Calculated properties

r2SCAN+rVV10 gives AgBi2Cl8 in P-1 a hole mass (at 2° from [1−10]) of 4.3 m_e.
DFT (r2SCAN) gives Ba3Y2O6 in Pbam a hole mass (along a) of 1.9 m_e and a hole mass (along c) of 2.4 m_e.
r2SCAN+rVV10 predicts that SrTe2 in I4/mcm has a hole mass (in the ab plane) of 0.27 m_e and a hole mass (along c) of 1.6 m_e.
r2SCAN+rVV10 gives K2Cu2HgCl6 in C2/m a hole mass (along b) of 1.1 m_e, a hole mass (at 13° from [10−1]) of 3.2 m_e and a hole mass (at 21° from [101]) of 12 m_e.
r2SCAN+U predicts that GaVO3 in Cmcm has a hole mass (along a) of 3.1 m_e, a hole mass (along b) of 4.1 m_e and a hole mass (along c) of 5.9 m_e.
r2SCAN+U gives CaNi2(VO)2(PO4)4 in Pmc21 a hole mass (along a) of 2.3 m_e and a hole mass (along c) of 16 m_e.
DFT (r2SCAN) gives Sr(N3)Cl in P2_1/m a hole mass (at 13° from a) of 4.2 m_e, a hole mass (at 13° from the normal to the ab plane) of 13 m_e and a hole mass (along b) of 22 m_e.
DFT (r2SCAN) predicts that Yb5Ru2O12 in C2/m has a hole mass (along b) of 1.8 m_e, a hole mass (along c) of 3.7 m_e and a hole mass (normal to the bc plane) of 20 m_e.
r2SCAN+rVV10 gives ordered AlTeI0.5Br0.5 in Cm a hole mass (along b) of 0.39 m_e, a hole mass (at 19° from the normal to the ab plane) of 2.6 m_e and a hole mass (at 19° from a) of 4.5 m_e.
DFT (r2SCAN) predicts that Co3VSe4 in R3m has a hole mass (in the ab plane) of 5.2 m_e and a hole mass (along c) of 4.5 m_e.
DFT (r2SCAN) gives BaAgMgF6 in C2/m a hole mass (along b) of 6.1 m_e and a hole mass (along a) of 12 m_e.
DFT (r2SCAN) gives Na3Ca3InP4 in P6_3mc a hole mass (in the ab plane) of 1.2 m_e and a hole mass (along c) of 0.26 m_e.
r2SCAN+rVV10 gives C6H8CdCl2N2 in P21/m a hole mass (at 11° from [101]) of 2.3 m_e, a hole mass (along b) of 3.7 m_e and a hole mass (at 18° from [10−1]) of 4.0 m_e.
r2SCAN+rVV10 predicts that Tl2U2HfSe6 in C2/m has a hole mass (along a) of 0.86 m_e, a hole mass (along b) of 0.97 m_e and a hole mass (normal to the ab plane) of 45 m_e.
r2SCAN+rVV10 gives RbInGa2Br8 in P-3 a hole mass (in the ab plane) of 7.4 m_e and a hole mass (along c) of 0.76 m_e.
DFT (r2SCAN) predicts that LiMnPaS4 in Imma has a hole mass (along a) of 0.68 m_e, a hole mass (along b) of 2.9 m_e and a hole mass (along c) of 15 m_e.